Simulation summary

Within PBEsol, a Ru substitutional on Co in tetragonal CoPtNi2Al2 (space group No. 99) (substituted fraction x = 1/4) is found to have a substitution energy of 0.25 eV.
A Cu substitutional on Pd in tetragonal MoPd2 (space group No. 139) (substituted fraction x = 1/18) was studied in r2SCAN, where its substitution energy equals 0.44 eV.
Within r2SCAN, an Al substitutional on Zn (site 1 of 2) in monoclinic ordered Mg0.4Zn0.6O (space group No. 8) (substituted fraction x = 1/9) is found to have a substitution energy of -2.38 eV.
Within SevenNet-0 (machine-learned potential), a Bi substitutional on Fe (site 2 of 4) in cubic Fe13Ge3 (space group No. 221) (substituted fraction x = 1/26) is found to have a substitution energy of 1.84 eV.
A Sb substitutional on Si (8-fold site) in tetragonal Sc2Pt4AlSi3 (space group No. 115) (substituted fraction x = 1/12) was studied in PBEsol, where its substitution energy equals 1.04 eV.
Within PET-MAD-S 1.6 (machine-learned potential), a C substitutional on B in hexagonal magnesium diboride (substituted fraction x = 1/48) is found to have a substitution energy of -0.11 eV.
Within vdW-DF3-opt1, a Si substitutional on Al (site 2 of 3) in tetragonal La2PtCu3Al4 (space group No. 115) (substituted fraction x = 1/16) (remark: doubtful: it includes the strain energy of another functional's geometry) is found to have a substitution energy of -0.22 eV.
Within PBEsol, a Cd substitutional on Au in monoclinic ZrAuGe2 (space group No. 12) (substituted fraction x = 1/8) is found to have a substitution energy of 0.08 eV.
In substituting for Pb in SrCaPb (space group Pnma) (1 in 8) was studied in HSE06 (remark: doubtful: it includes the strain energy of another functional's geometry), where its substitution energy equals 1.13 eV.
Within r2SCAN, a Sb substitutional on Sn in tetragonal Sc2Pd2Sn (space group No. 127) (substituted fraction x = 1/6) (remark: doubtful) is found to have a substitution energy of -0.20 eV.
Within MACE-MPA-0 (machine-learned potential), an Ir substitutional on Co in L21 NbCo2Al (substituted fraction x = 1/16) is found to have a substitution energy of -0.41 eV.
Within SevenNet-l3i5 (machine-learned potential), I substituting for S in GaS (space group R-3m) (1 in 14) (remark: doubtful: it includes the strain energy of another functional's geometry) is found to have a substitution energy of 0.65 eV.
Within BEEF-vdW, a Sn substitutional on Ga (12-fold site) in cubic Y4PtGa12 (space group No. 229) (substituted fraction x = 1/24) (remark: doubtful: it includes the strain energy of another functional's geometry) is found to have a substitution energy of 0.63 eV.
A Pb substitutional on In (site 1 of 2) in trigonal ScInAlN3 (space group No. 156) (substituted fraction x = 1/6) was studied in SevenNet-l3i5 (machine-learned potential), where its substitution energy equals 1.60 eV.
Within PBEsol, Ge substituting for Sn (9-fold site) in Sr3Ga2Sn3 (space group P21/m) (1 in 12) is found to have a substitution energy of 0.17 eV.
A N substitutional on O (site 3 of 3) in monoclinic KFeTi2O6 (space group No. 15) (substituted fraction x = 1/24) was studied in r2SCAN+rVV10 (remark: not the ground state; doubtful: it includes the strain energy of another functional's geometry), where its substitution energy equals 4.74 eV.